crystal, functional, remark, "log10 of the backward rate constant in s⁻¹ (300 °C, per site at unit coverages)"
surface reaction B2_ads → 2 B_ads at the Co/Si-terminated (100) surface of CoSi, harmonic transition-state theory on r2SCAN+rVV10//rev-vdW-DF2, "the same calculation in rev-vdW-DF2 missed its lab check on barriers; the saddle has no imaginary mode on a rigid slab; a lower path, on which other bonds change too, may exist; the barrier may be far too high, as the path may not begin at the reactant's lowest pose; the slab's lower magnetic state isn't used", 10.6
adsorbed H2O + adsorbed I → adsorbed HI + adsorbed OH on Si-terminated NiSi2(111), harmonic transition-state theory on RPBE//rev-vdW-DF2, no saddle was found on the path, 12.4